Calculated properties

RPBE on r2SCAN+rVV10 geometries gives a wurtzite-phase Al0.67Sc0.33N(0001) layer between two aluminum (111) contacts held at the same potential (8 cation planes thick, ordered alloy with zigzag chains of the rarer cation, fcc Al strained to fit the film, abrupt single-domain model, with 1 N added for each outermost cation at its top interface, polarized toward the top interface) (remark: the same calculation in HSE06 missed its lab check; an electrode reconstructed; a band edge is near the Fermi level in r2SCAN+rVV10, so carriers may spill into the film) an electron SBH at the interface on the tail side of the polarization vector of 0.61 eV, an electron barrier height for polarization directed toward the interface of -0.03 eV, a hole barrier Φh at the interface with negative bound polarization charge of 2.21 eV and a depth of the valence-band maximum below the electrode Fermi level (P toward the interface) of 2.85 eV.
PBEsol with a finer k-mesh on r2SCAN+rVV10 geometries gives (111)-oriented polar orthorhombic Hf0.5Zr0.5O2 (space group Pca2_1) between short-circuited (0001)-oriented ruthenium electrodes (6 cation planes thick, ordered alloy, hcp Ru strained to fit the film, abrupt single-domain model, polarization counted from cubic fluorite, with Si in place of all the outermost cations at its top interface, polarized away from the top interface) (remark: the same calculation in HSE06 missed its lab check; the film became distorted at an interface) an electron SBH at the interface on the tail side of the polarization vector of 1.39 eV, an electron barrier height for polarization directed toward the interface of 1.69 eV, a hole barrier Φh at the interface with negative bound polarization charge of 2.54 eV and a depth of the valence-band maximum below the electrode Fermi level (P toward the interface) of 2.24 eV.
PBEsol with a finer k-mesh on r2SCAN+rVV10 geometries gives (001)-oriented polar orthorhombic Hf0.5Zr0.5O2 (space group Pca2_1) between short-circuited (110)-oriented copper electrodes (8-cation-plane slab with ordered cations, fcc Cu epitaxially strained to the slab, atomically abrupt contacts, no domain walls, zero of polarization at cubic fluorite) (remark: the same calculation in HSE06 missed its lab check) an electron SBH at the interface on the tail side of the polarization vector of 1.68 eV, an electron barrier height for polarization directed toward the interface of 1.78 eV, a hole barrier Φh at the interface with negative bound polarization charge of 2.35 eV and a depth of the valence-band maximum below the electrode Fermi level (P toward the interface) of 2.25 eV.
LDA on r2SCAN+rVV10 geometries gives (001)-oriented polar orthorhombic Hf0.5Zr0.5O2 (space group Pca2_1) between short-circuited (0001)-oriented hafnium electrodes (8-cation-layer ordered-alloy film, hcp Hf coherently strained to it, single domain, atomically abrupt interfaces, cubic fluorite as the polarization reference) (remark: the same calculation in HSE06 missed its lab check; the electrode is strained by up to 5.1%) an electron SBH at the interface on the tail side of the polarization vector of 0.76 eV, an electron barrier height for polarization directed toward the interface of 1.13 eV, a hole barrier Φh at the interface with negative bound polarization charge of 3.24 eV and a depth of the valence-band maximum below the electrode Fermi level (P toward the interface) of 2.87 eV.
LDA on r2SCAN+rVV10 geometries gives (001)-oriented polar orthorhombic Hf0.5Zr0.5O2 (space group Pca2_1) between short-circuited (110)-oriented tungsten electrodes (film: 8 cation layers, ordered alloy, single domain, electrodes: BCC W strained to film, interfaces: abrupt, polarization reference: cubic fluorite) (remark: the same calculation in HSE06 missed its lab check) an electron SBH at the interface on the tail side of the polarization vector of 1.33 eV, an electron barrier height for polarization directed toward the interface of 1.56 eV, a hole barrier Φh at the interface with negative bound polarization charge of 2.67 eV and a depth of the valence-band maximum below the electrode Fermi level (P toward the interface) of 2.44 eV.
PBEsol on r2SCAN+rVV10 geometries predicts that a shorted capacitor of polar (Pca21) Hf0.5Zr0.5O2 (001) between Mo(110) electrodes (8 cation planes thick, ordered alloy, bcc Mo strained to fit the film, abrupt single-domain model, polarization counted from cubic fluorite, with Ta in place of all the outermost cations and 1/2 O added for each outermost cation at its top interface, polarized away from the top interface) (remark: the same calculation in HSE06 missed its lab check) has an electron SBH at the interface on the tail side of the polarization vector of 1.74 eV, an electron barrier height for polarization directed toward the interface of 1.23 eV, a hole barrier Φh at the interface with negative bound polarization charge of 2.32 eV and a depth of the valence-band maximum below the electrode Fermi level (P toward the interface) of 2.83 eV.
HSE06 band edges on the r2SCAN+rVV10 line-up gives a wurtzite-phase GaN(0001) layer between two aluminum (111) contacts held at the same potential (8 cation planes thick, fcc Al strained to fit the film, single domain) (remark: this method missed its lab check; an electrode reconstructed; an interface reacted; sensitive to the k-mesh; in GaN, electron barriers came out too high and hole barriers too low) an electron SBH at the interface on the tail side of the polarization vector of 1.01 eV, an electron barrier height for polarization directed toward the interface of 1.19 eV, a hole barrier Φh at the interface with negative bound polarization charge of 2.25 eV and a depth of the valence-band maximum below the electrode Fermi level (P toward the interface) of 2.07 eV.
PBEsol on r2SCAN+rVV10 geometries predicts that a short-circuited TiN(111)/AlN(0001)/TiN(111) capacitor with a wurtzite film and Ti-terminated electrodes (monodomain ferroelectric 10 cation layers thick, rocksalt-structured TiN strained to be commensurate with it, sharp interfaces) (remark: the same calculation in HSE06 missed its lab check; sensitive to spin) has an electron SBH at the interface on the tail side of the polarization vector of 1.81 eV, an electron barrier height for polarization directed toward the interface of 2.12 eV, a hole barrier Φh at the interface with negative bound polarization charge of 2.42 eV and a depth of the valence-band maximum below the electrode Fermi level (P toward the interface) of 2.11 eV.
PBEsol on r2SCAN+rVV10 geometries predicts that a short-circuited TiN(111)/Al0.67Sc0.33N(0001)/TiN(111) capacitor with a wurtzite film and Ti-terminated electrodes (12-cation-plane alloy slab with ordered zigzag chains of the minor cation, TiN in the NaCl structure epitaxially strained to the slab, atomically abrupt contacts, no domain walls) (remark: the same calculation in HSE06 missed its lab check; the electrode is strained by up to 5.6%) has an electron SBH at the interface on the tail side of the polarization vector of 0.52 eV, an electron barrier height for polarization directed toward the interface of 1.47 eV, a hole barrier Φh at the interface with negative bound polarization charge of 2.36 eV and a depth of the valence-band maximum below the electrode Fermi level (P toward the interface) of 1.41 eV.
RPBE on r2SCAN+rVV10 geometries gives a Pca2_1 HfO2(001) ferroelectric capacitor with Si-terminated WSi2(001) electrodes under short-circuit boundary conditions (8 cation planes thick, tetragonal WSi2 strained to fit the film, abrupt single-domain model, polarization counted from cubic fluorite) (remark: the same calculation in HSE06 missed its lab check) an electron SBH at the interface on the tail side of the polarization vector of 1.75 eV, an electron barrier height for polarization directed toward the interface of 2.39 eV, a hole barrier Φh at the interface with negative bound polarization charge of 2.87 eV and a depth of the valence-band maximum below the electrode Fermi level (P toward the interface) of 2.23 eV.
TASK on r2SCAN+rVV10 geometries gives the short-circuited Al/BaTiO3/Al heterostructure (tetragonal P4mm film, all layers (001)-oriented) (16 cation planes thick, ending in TiO2 below and BaO above, fcc Al strained to fit the film, abrupt single-domain model, polarized toward the top interface, polarity named as it started) (remark: the same calculation in HSE06 missed its lab check; the film lost most of its polarization as it relaxed; an electrode reconstructed; carriers spilled into the film in r2SCAN+rVV10, so barriers and fields reflect a pinned band edge, not the interface; rough, as the potential in the film isn't linear) an electron SBH at the interface on the tail side of the polarization vector of -0.18 eV, an electron barrier height for polarization directed toward the interface of -0.57 eV, a hole barrier Φh at the interface with negative bound polarization charge of 2.73 eV and a depth of the valence-band maximum below the electrode Fermi level (P toward the interface) of 3.12 eV.
PBEsol with a finer k-mesh on r2SCAN+rVV10 geometries predicts that the short-circuited Cr/PbTiO3/Cr heterostructure (tetragonal P4mm film, all layers (001)-oriented) (abrupt interfaces, bcc Cr metal strained to match a single-domain, PbO-terminated film of 17 cation planes) (remark: the same calculation in HSE06 missed its lab check; carriers spilled into the film in r2SCAN+rVV10, so barriers and fields reflect a pinned band edge, not the interface) has an electron SBH at the interface on the tail side of the polarization vector of -0.10 eV, an electron barrier height for polarization directed toward the interface of 0.08 eV, a hole barrier Φh at the interface with negative bound polarization charge of 1.80 eV and a depth of the valence-band maximum below the electrode Fermi level (P toward the interface) of 1.62 eV.